SCAN predicts that cubic Laves phase NaAu2 (pressure: 2.5 GPa) has a density of states N(E) averaged over approximately EF ± 0.2 eV of 0.215 states/eV per atom.

GFN1-xTB (tight binding) predicts that rock-salt germanium carbide (space group Fm-3m) has a density of states N(E) averaged over approximately EF ± 0.2 eV of 0.478 states/eV per atom and a Fermi velocity averaged over the Fermi surface of 5.484 10⁵ m/s.

GGA-PBEsol predicts that a sheet of TaSnS3Se (+4% biaxial strain in its plane) has a density of states N(E) averaged over approximately EF ± 0.2 eV of 0.332 states/eV per atom, an elastic strain energy of 26.00 meV per atom and an average in-plane stress σ2D (+ tensile, − compressive) of 2.615 N/m.

GGA-PBEsol predicts that SiSn (space group I-4m2) has a density of states N(E) averaged over approximately EF ± 0.2 eV of 0.419 states/eV per atom and a Fermi velocity averaged over the Fermi surface of 12.10 10⁵ m/s.

r2SCAN+SOC predicts that ZnSnAsSb (space group R3m) (remark: doubtful) has a density of states N(E) averaged over approximately EF ± 0.2 eV of 0.025 states/eV per atom.

PW91 gives Ru2PtAgAl4 (space group R-3m) a density of states N(E) averaged over approximately EF ± 0.2 eV of 0.593 states/eV per atom.

r²SCAN gives cubic zirconium dihydride a density of states N(E) averaged over approximately EF ± 0.2 eV of 0.442 states/eV per atom and a Fermi velocity averaged over the Fermi surface of 2.674 10⁵ m/s.

DFT-LDA predicts that MnS (space group P63/mmc) (at 2 GPa) has a density of states N(E) averaged over approximately EF ± 0.2 eV of 0.595 states/eV per atom, a Fermi velocity averaged over the Fermi surface of 3.758 10⁵ m/s, a degree of spin polarisation around EF of -21.46 % and a largest on-site spin moment of 1.948 μB. When MnS (α, Fm-3m) at ambient pressure is measured, the ordered moment is 5 μB (for Mn, low temperature, neutron diffraction).

optB86b-vdW gives BaSrFeBiO6 (space group F-43m) (at 4 GPa) (remark: not the ground state; doubtful) a density of states N(E) averaged over approximately EF ± 0.2 eV of 0.221 states/eV per atom and a degree of spin polarisation around EF of -81.49 %.

GGA-PBEsol gives Ru5Ni (space group P-6m2) (in the unit cell of Ru5Pt) a density of states N(E) averaged over approximately EF ± 0.2 eV of 1.050 states/eV per atom.

LAK gives SnGe (space group P63/mmc) a density of states N(E) averaged over approximately EF ± 0.2 eV of 0.501 states/eV per atom and a Fermi velocity averaged over the Fermi surface of 11.10 10⁵ m/s.

WC predicts that Ag5CuSn2 (space group Pmm2) ([100] axis strained by +2.4%, remaining dimensions unchanged) has a density of states N(E) averaged over approximately EF ± 0.2 eV of 0.279 states/eV per atom.

GFN1-xTB (tight binding) predicts that NbWS4 (space group P-6m2) (biaxially strained by +4.5% in the (0001) plane) has a density of states N(E) averaged over approximately EF ± 0.2 eV of 0.817 states/eV per atom, an elastic strain energy of 37.83 meV per atom and a mean in-plane normal stress in the tension-positive convention of 7.332 GPa.

GGA-PBEsol gives Ti4WN5 (space group Immm) a density of states N(E) averaged over approximately EF ± 0.2 eV of 0.438 states/eV per atom.

GGA-PBE predicts that LuMnNi4In2 (space group R-3m) has a density of states N(E) averaged over approximately EF ± 0.2 eV of 0.593 states/eV per atom, a degree of spin polarisation around EF of -22.09 % and a largest on-site spin moment of 3.608 μB.

GGA-PBE gives Pd2CoNiTi2Si2 (space group Pm) a density of states N(E) averaged over approximately EF ± 0.2 eV of 0.709 states/eV per atom.